First-principles data

Q: What does r2SCAN molecular dynamics give for one impact of a neutral 5 eV Cl atom on Si(100)-(2×1):Cl with one Cl per dimer Si atom (incident along the normal, aimed at a point 0.1 Å from the highest Si atom, on a line that passes 0.75 Å from Cl 1.9 Å above the top and 0.10 Å from Si at the top, slab at 0 K) (remark: one trajectory, not a mean)?
A: The maximum depth d_max of Cl below the topmost host atom (negative above it) is -1.48 angstrom, the projectile–Cl distance of closest approach is 1.85 angstrom, the projectile–Si distance of closest approach is 1.79 angstrom, the largest recoil energy imparted to any one silicon atom of the target is 1.68 eV and the largest recoil energy imparted to any one chlorine atom of the target is 3.24 eV.